When O at the coincidence interface of Cu(111) with two sheets of 2H-MoS2 (most stable site, one solute atom per 1.04 nm², matched at 19:12 surface cells, rotated by 6.6°, MoS2 strained by -0.2% and -0.2%) is calculated with r2SCAN+rVV10 (remark: an idealized interface, with no sites tried inside the MoS2), the r_min(O–Cu) measured from the solute is 1.96 Å, the atoms-in-molecules (AIM) charge of the O solute atom is -1.07 e and the atomic volume of the O solute (Voronoi) is 11.6 Å^3.